Computed values

Compound; Symmetry; System; Theory; Remark; Result
Pb₂Si; P3m1, No. 156; -; PET-MAD-S 1.6 (machine-learned potential); -; softest optical mode frequency at q = 0 (negative if unstable) 17.23 1/cm
VTe2; P-6m2; -; TPSS; -; magnetic moment per atom 0.32 μB/atom
Pb₃Si; Pmma, No. 51; -; DFT (LDA); -; formation energy from the elements 0.32 eV per atom
B₂Al₄P₅As; P3m1, No. 156; (0001) in-plane biaxial strain of -0.75%; DFT-PBEsol; -; "elastic strain energy 1.194 meV per atom; average in-plane stress (tensile positive) -1.449 GPa"
PNbO₄; Cmcm, No. 63; -; DFT-r2SCAN; doubtful; me* 0.73 m₀
TiRuTe; F-43m; -; DFT-PBEsol; -; bulk modulus B0 164 GPa
ZnHg₂Cd₂Te₅; Imm2, No. 44; -; DFT-r2SCAN; -; me* 0.04 m₀
Ga₂In₂AsSb₂P; Pm, No. 6; -; PET-OMat-S (machine-learned potential); -; "VRH shear modulus G 26.31 GPa; Young's modulus (Voigt–Reuss–Hill average) 66.65 GPa; frequency of the highest optical mode at Γ in the computed cell 289.6 1/cm; mixing enthalpy with respect to Pm In₂Ga₂AsSb₃ and Pm In₂Ga₂AsP₃ 32.03 meV per atom; Hill-averaged Poisson ratio 0.266; hardness (Vickers, empirical estimate) 3.973 GPa"